Simulation summary

crystal & case & method & remark & orders of magnitude by which uptake on Ru(0001) is faster than on SiOCH at 150 °C & orders of magnitude by which uptake on Ru(0001) is faster than on SiOCH at 250 °C & orders of magnitude by which uptake on Ru(0001) is faster than on SiOCH at 350 °C \\
\hline
uncovered Ru(0001) compared with a SiOCH surrogate, methylated amorphous SiO$_2$ carrying 2.8 Si-bound CH$_3$ and 1.4 OH per nm² & initial uptake of bis(cyclopentadienyl)ruthenium after the inhibitor acetic acid (100 Pa; a full layer wherever it stays), precursor partial pressure 10 Pa & transition-state theory on r²SCAN+rVV10 (no better than guessing on published processes) & this method missed its lab check on sticking probabilities; first steps on ideal surfaces, not a film's selectivity; one patch of a glass that a learned potential made; the slab may have a lower form; this approach missed its lab check on selectivity; uptake on Ru(0001) may be too low & -40.8 & -34.0 & -29.2 \\